Zn<sub>2</sub>Mn<sub>2</sub>N (space group Cmmm)
functional: DFT (PBE)
cell volume per atom: 13 Å³/atom

Ti<sub>4</sub>GaC<sub>2</sub>Bi (space group P-6m2), uniaxial strain ε = +1.5% along [0001]
functional: DFT (PBE)
unit cell dimension a: 3.180 Å
lattice parameter c: 13.82 Å
crystal density: 6.781 g/cm^3
average nearest-neighbor distance ⟨d<sub>NN</sub>⟩: 2.351 Å
shortest Ga–neighbor distance in the first coordination shell: 2.885 Å
longest Ga–neighbour distance in the first coordination sphere: 3.180 Å

rhombohedral dibismuth triselenide (space group R-3m)
functional: HSE06@PBE
theoretical energy band gap: 0.5 eV
experiment: band gap = 0.27 eV (tetradymite, 298 K)

Li<sub>2</sub>BiPF<sub>12</sub> (space group P-1)
functional: DFT (PBE)
remark: doubtful
electron band mass: 2.10 m0

Ba3In2O3S3 (space group Imm2)
functional: r2SCAN meta-GGA
formation energy per atom: -1.9 eV/atom

zinc-blende manganese mononitride, (110) biaxial strain, ε = +1%
functional: PET-OMat-S (machine-learned potential)
cell volume per atom: 10 Å³/atom

Ba2ZrPbO6 (space group P4/mmm), -1.2% biaxial strain in the (001) plane
functional: HSE06@PBE
theoretical minimum direct band gap: 2.393 eV

boron monophosphide (BP), free-standing 2D crystal
functional: PET-OMat-S+D3(BJ) (machine-learned potential)
remark: without LO-TO splitting
maximum zone-center phonon frequency (no LO-TO splitting): 962 cm⁻¹